Crystal, System, Functional, Remark, Result
low-density a-InGaZnO4 model with ρ = 5.24 g·cm⁻³, "O atom (neighbours Ga at 1.87 Å (which has 4 O), Zn at 2.02 Å (3 O), In at 2.06 Å (4 O); 2.64 Å from the defect) at an O vacancy holding one H (charge +1; as H on metal; the missing O was bonded to 2 Ga and 1 Zn; nearest metals Ga at 1.7 Å, Zn at 1.8 Å, Ga at 2.8 Å, Zn at 3.4 Å and Ga at 3.7 Å)", r2SCAN, "not checked against measurements; a learned potential made the glass; the structure isn't a minimum in HSE06; includes a lasting rearrangement of the glass; without the cell's charged background, about 0.2 eV higher per unit of positive charge; with the core hole its sign may differ", initial-state O 1s core-level binding energy shift relative to the O average in the defect-free film 1.20 eV; initial-state ΔBE(O 1s) vs. the same atom without the defect 0.57 eV
AlEt3 adsorbed on α-cristobalite SiO2(101) with 2.4 OSiMe3 and 2.4 OH per nm², "undissociated, 0.61 molecules/nm²", r2SCAN+rVV10, "distant slab atoms move, so it may depend on the cell's size; one of several forms of this termination", surface preparation energy (distortion to the adsorption geometry) 0.67 eV; adsorbate contribution to the deformation energy 0.29 eV; interaction energy of the strained adsorbate and surface in the distortion/interaction analysis -2.02 eV; nonlocal dispersion contribution to the adsorption energy -0.76 eV